Computed values

When an In atom (bonded to 6 O; 2.74 Å from the defect) at interstitial H (charge -1; as a hydroxyl; nearest metals Ga at 2.5 Å, Ga at 2.5 Å, In at 2.5 Å, In at 2.6 Å and In at 2.7 Å) in a-In-Ga-O (cation ratio In:Ga = 3:1) is calculated with r²SCAN (remark: not checked against measurements; a learned potential made the glass; metals trap two of the electrons, and in HSE06 such forms are almost never as stable as charge +1; without the cell's charged background, about 0.2 eV higher per unit of positive charge; with the core hole its sign may differ), the initial-state indium 1s core-electron binding energy minus its mean value in the film without defects is 0.17 eV and the initial-state In 1s core-level shift (CLS) from the same atom's binding energy in the pristine structure is -0.01 eV.